HSE06 predicts that Ti on Hf's site near the interface of monoclinic HfO2(001) on amorphous SiO2 (depth 0.8 Å into m-HfO$_2$ measured from interface 2, 7 O neighbours) (remark: one site in one model; this method missed its lab check) has an optical charge-transition level (0 → -1) above E$_V$ of m-HfO$_2$ of 5.79 eV, a relaxation energy after the vertical transition from charge 0 to -1 of 1.24 eV, an optical charge-transition level (-1 → 0) above E$_V$ of m-HfO$_2$ of 3.21 eV, a relaxation energy after the vertical transition from charge -1 to 0 of 1.34 eV and a mass-weighted distortion ΔQ (0/-1) of 2.4 amu^½ Å.